With DFT-PBE, we obtain for indium(III) nitride (biaxially strained by +1.5% in the (0001) plane) an energy relative to the unstrained structure of 4.839 meV/atom and an average in-plane stress (σxx + σyy)/2 (tensile > 0) of 3.430 GPa.

With DFT (LDA), we obtain for wurtzite gallium antimonide (biaxially strained by +2% in the (10-10) plane) an energy relative to the unstrained structure of 7.805 meV/atom and an average in-plane stress (σxx + σyy)/2 (tensile > 0) of 2.208 GPa.

With DFT-PBE, we obtain for ordered Ba₀.₅Sr₀.₅TiO₃ (space group R3m) (biaxially strained by -1% in the (0001) plane) an energy relative to the unstrained structure of 2.664 meV/atom and an average in-plane stress (σxx + σyy)/2 (tensile > 0) of -3.222 GPa.

Calculations on SiSn (space group Cm) (+1.5% biaxial strain in the (001) plane, other dimensions held) with PET-OMAD-S (machine-learned potential) yield an energy relative to the unstrained structure of 4.756 meV/atom and an average in-plane stress (σxx + σyy)/2 (tensile > 0) of 1.855 GPa.

Calculations on cubic Na3SbSe4 (space group I-43m) (+2.4% biaxial strain in the (001) plane, other dimensions held) with PBE+D3(BJ) yield an energy relative to the unstrained structure of 4.450 meV/atom and an average in-plane stress (σxx + σyy)/2 (tensile > 0) of 1.211 GPa.

With GFN1-xTB (tight binding), we obtain for ordered Sn₀.₂₅Si₀.₂₅Ge₀.₅ (space group R3m) (biaxially strained by +3% in the (0001) plane) an energy relative to the unstrained structure of 15.99 meV/atom and an average in-plane stress (σxx + σyy)/2 (tensile > 0) of 3.166 GPa.

With DFT-PBEsol, we obtain for Li2Cu2NCl (space group Immm) (+1.5% biaxial strain in the (010) plane) an energy relative to the unstrained structure of 1.330 meV/atom and an average in-plane stress (σxx + σyy)/2 (tensile > 0) of 0.875 GPa.

Calculations on LiTiV₂O₆ (space group Cm) (-2.4% equibiaxial strain in (100), other strain components zero) with PET-OMat-S (machine-learned potential) yield an energy relative to the unstrained structure of 9.109 meV/atom and an average in-plane stress (σxx + σyy)/2 (tensile > 0) of -5.819 GPa.

With DFT-PBEsol, we obtain for cuprite (copper(I) oxide) (-1.5% uniaxial deformation along [111]) an energy relative to the unstrained structure of 0.170 meV/atom and an axial stress under uniaxial loading (tensile positive) of -0.218 GPa.

With PET-MAD-S 1.6 (machine-learned potential), we obtain for PZO (space group Amm2) (+2.4% equibiaxial strain in (001), other strain components zero) an energy relative to the unstrained structure of 17.33 meV/atom and an average in-plane stress (σxx + σyy)/2 (tensile > 0) of 7.488 GPa.

With MACE-MPA-0 (machine-learned potential), we obtain for ordered Al₀.₅Ga₀.₅F₃ (space group R-3) (+2.25% equibiaxial strain in (0001), other strain components zero) an energy relative to the unstrained structure of 1.840 meV/atom and an average in-plane stress (σxx + σyy)/2 (tensile > 0) of 1.053 GPa.

With CHGNet 0.3.0 (machine-learned potential), we obtain for Mn₂AuZn (space group P4/mmm) (-0.75% uniaxial deformation along [001]) an energy relative to the unstrained structure of 0.150 meV/atom and an axial stress under uniaxial loading (tensile positive) of -0.398 GPa.